Computed values

Q: What does LAK ΔSCF on r²SCAN geometries give for an In atom (with a share of the trapped electrons; neighbours O at 2.17, 2.18, 2.19 and 2.30 Å; nearest metal In at 2.87 Å; 2.07 Å from the defect) at an O vacancy holding one H (charge -1; as H on metal; the missing O was bonded to 4 In; nearest metals In at 2.0 Å, In at 2.1 Å, In at 2.3 Å, In at 2.4 Å and In at 3.8 Å) in a-InGaO (In:Ga = 1:1) (remark: not checked against measurements; a learned potential made the glass; it may ionize in a larger cell; metals trap two of the electrons, and in HSE06 such forms are almost never as stable as charge +1; without the cell's charged background, about 0.2 eV higher per unit of positive charge)?
A: The core-level In 3d binding-energy shift (relative to its element's mean in the defect-free film) is -0.56 eV.